DFT results

| Formula | Space group | Case | Method | Remark | Quadrupole coupling eQVzz/h of ²⁷Al [MHz] |
|---|---|---|---|---|---|
| wurtzite AlN | P6$_{3}$mc | Sc at the Al position neighboring Ti at the Al position, charge 0, spin 1/2, about Cs symmetry, nucleus: Al with 4 N at 1.88 to 1.91 Å, 3.02 Å from the atom with the most spin | PBEsol on HSE06 geometries | the sign means little, as η is near 1 | -2.12 |